Ge(111):Br with one Br per top Ge, etch step (*Ge)3GeBr + HCl(g) → (*Ge)2GeBrCl + *GeH (HCl breaking the Ge-Ge back bond), surface unit cell of 1.25 nm² by r2SCAN+rVV10 -> d_Ge-Cl (new bond, product) 2.15 Å, d_Ge-H (new bond, product) 1.55 Å